Calculated properties

According to PBEsol + Boltzmann transport, theta-CuGa2 (P4/mmm) (remark: the same calculation in r2SCAN missed its lab check) has a phonon-limited resistivity at 373 K (along a) of 8.06 μΩ cm, a phonon-limited resistivity at 373 K (along c) of 10.9 μΩ cm and a phonon-limited resistivity at 373 K (averaged over directions) of 8.82 μΩ cm.
At the HSE06 ΔSCF on r2SCAN+rVV10 geometries level, an N atom (in C9H24HfN3; bonded to 2 C and Hf) of the adsorbed product of the step Hf(NEtMe)4 → Hf(NEtMe)3* + NEtMe* on pristine p(2×2)-reconstructed Ge(100) with buckled dimers (coverage 0.78 per nm²) (remark: its lab check passed, but had no case like this; the product may have lower forms) shows a core-level N 1s binding energy (from the vacuum level of the adsorbate-free surface, calibrated to one measured line) of 403.08 eV.
At the HSE06 hybrid DFT level, Co on the Ga site (Co_Ga) in GaAs (charge -1, 3 unpaired electrons) (remark: its small supercell probably lowers the symmetry) shows a distance from Co to As (the 4 nearest As) of 2.42 Å and a stretching force constant between Co and As (the 4 nearest As) of 5.6 eV/Å².
At the HSE06 on r2SCAN geometries level, a Zn atom (bonded to 4 O; 2.61 Å from the defect) at an O vacancy holding one H (charge +1; as H on metal; the missing O was bonded to 1 In and 4 Zn; nearest metals Zn at 1.8 Å, Zn at 2.2 Å, In at 2.2 Å, Zn at 2.6 Å and Zn at 2.7 Å) in amorphous indium zinc oxide with an atomic In:Zn ratio of 1:5 (remark: such values missed their lab check; a learned potential made the glass) shows a quadrupole coupling C_Q of ⁶⁷Zn of 31.6 MHz.
According to rev-vdW-DF2//r2SCAN+rVV10, the reaction Hf(NMe2)4 → HfC8H24N4(H)* (in which the surface's O-H bond parts, with what it took from the surface in brackets; Hf(NMe2)4 = tetrakis(dimethylamido)hafnium) at a full inhibitor layer of pyrrole (bound by pyrrole + OH* → C4H4N* + H2O; 3.3 per nm²) on amorphous HfO2 film surface with an areal OH density of 6.7/nm² (1.19 nm² cell) (remark: not checked against measurements; one patch of a glass that a learned potential made) has a reaction energy (from the separated reactants to the adsorbed products) of -1.52 eV.
According to harmonic transition-state theory on r2SCAN+rVV10//rev-vdW-DF2, the reaction CH3CH2CH2C* → CH3CH2CHC* + H* on Si-terminated ZrSi2(021) (axes c < a < b) (remark: the same calculation in rev-vdW-DF2 missed its lab check on barriers) has a log10 of the forward rate constant in s⁻¹ (200 °C) of 4.6, a log10 of the forward rate constant in s⁻¹ (300 °C) of 6.0, a log10 of the forward rate constant in s⁻¹ (400 °C) of 7.0 and a log10 of the backward rate constant in s⁻¹ (300 °C, per site at unit coverages) of 6.4.
According to B2GP-PLYP-D3(BJ)//ωB97X-D3(BJ), the gas-phase dissociative electron attachment e⁻ + AsH2(OiPr) → AsH2 + OiPr⁻ (remark: not checked against measurements) has a thermochemical threshold energy at 0 K of 1.12 eV.
At the PBEsol ΔSCF on r2SCAN+rVV10 geometries level, a Br atom (bonded to Si of the surface) of reacted SiBr4 (split into Br3Si (on Si) and Br (on Si)) on pristine p(2×2)-reconstructed Si(100) with buckled dimers (coverage 0.85 per nm²) (remark: its lab check passed, but had no case like this; other products may be lower) shows a core-level Br 3d5/2 binding energy (from the vacuum level of the adsorbate-free surface, calibrated to one measured line) of 74.12 eV.
According to rev-vdW-DF2, the reaction RuO4* → RuO3* + O* on Al-terminated RuAl(100) precovered with 6.5 CH3 per nm² (1.07 nm² cell) (remark: this method missed its lab check on clean surfaces' barriers; the barrier may be too high, as the path starts above the reactants' lowest state; the saddle has no imaginary mode on a rigid slab; the layer rearranges into a higher form than its reference, and a lower one may exist) has an energy of the transition state relative to the gas-phase reactant of -5.11 eV and an energy of the transition state less that on the clean surface, both relative to the gas of 2.03 eV.
According to transition-state theory on rev-vdW-DF2//r2SCAN+rVV10, the reaction [CH3O]* + Ru(dmbd)(CO)3 → [CH3O]Ru(dmbd)(CO)2* + CO (Ru(dmbd)(CO)3 = tricarbonyl(2,3-dimethylbutadiene)ruthenium) at a full inhibitor layer of trimethoxy(propyl)silane (bound by Si(nPr)(OMe)3 → SiC5H13O2* + CH3O*; 1.7 per nm²) on TiN(100) (clean surface) (1.78 nm² cell, gas at 10 Pa) (remark: not checked against measurements; its electronic state is in doubt; with estimated vibrations) has a log10 of the net rate per site in s⁻¹, ignoring competing reactions (150 °C) of -28.3, a log10 of the net rate per site in s⁻¹, ignoring competing reactions (250 °C) of -23.4 and a log10 of the net rate per site in s⁻¹, ignoring competing reactions (350 °C) of -20.1.
According to r2SCAN+rVV10, a slab model of the monoclinic ZrO2 (100) surface (P21/c, free-standing, 6 cation layers) (with 1 × (O added as a peroxide) on each face per 28 Å² cell) (remark: not checked against measurements) has a spacing between cation layers 1 and 2 (counted from the surface, mean of both faces) of 2.232 Å, a spacing between cation layers 2 and 3 (counted from the surface, mean of both faces) of 2.809 Å and a spacing between cation layers 3 and 4 (counted from the surface, mean of both faces) of 2.260 Å.
According to RPBE//rev-vdW-DF2, H atom transfer from adsorbed CH3NH2 to the Si-terminated NbSi2(10-12) surface, leaving CH3NH* has an energy of the transition state relative to the gas-phase reactant of 0.57 eV.
At the r2SCAN+rVV10//rev-vdW-DF2 level, CN adlayer on the W(110) surface (1.14 nm² cell) shows a mean formation energy per adsorbate (0.9 per nm², against CH4(g), NH3(g) and H2(g)) of 0.26 eV, a mean formation energy per adsorbate (1.8 per nm², against CH4(g), NH3(g) and H2(g)) of 0.21 eV, a mean formation energy per adsorbate (2.6 per nm², against CH4(g), NH3(g) and H2(g)) of 0.27 eV, a mean formation energy per adsorbate (3.5 per nm², against CH4(g), NH3(g) and H2(g)) of 0.30 eV, a mean formation energy per adsorbate (4.4 per nm², against CH4(g), NH3(g) and H2(g)) of 0.45 eV and a mean formation energy per adsorbate (5.3 per nm², against CH4(g), NH3(g) and H2(g)) of 0.55 eV.
At the transition-state theory on r2SCAN+rVV10 level, a single nitrogen adatom on a bare ZrN(100) surface (remark: this method missed its lab check on barriers; the program warned about an electronic state; the prefactor is assumed, and may be tenfold off) shows a rate per path of hopping in the easiest direction (25 °C) of 22 s⁻¹, a rate per path of hopping in the easiest direction (100 °C) of 5400 s⁻¹, a rate per path of hopping in the easiest direction (250 °C) of 3.2e+06 s⁻¹ and a rate per path of hopping in the easiest direction (400 °C) of 1.2e+08 s⁻¹.
According to r2SCAN+rVV10, one Kr atom in amorphous organosilicate dielectric (SiCOH) averaging 0.33 methyl groups per silicon atom (simulated as Si30C10O55H30) (at one cell's lowest site, centred 2.74 Å from the nearest atom of the undisturbed glass, closest contact Kr to H 3.02 Å) (remark: not checked against measurements; the glass is a bond-switching model) has a solution energy (from the free gas, negative if bound) of -0.25 eV and a zero-point correction to the solution energy of 0.01 eV.
According to r2SCAN+rVV10//rev-vdW-DF2, RuCl adsorbed on Ru(0001) (remark: the same calculation in rev-vdW-DF2 missed its lab check) has a formation energy (against Ru(s), HCl(g) and H2(g)) of -0.38 eV.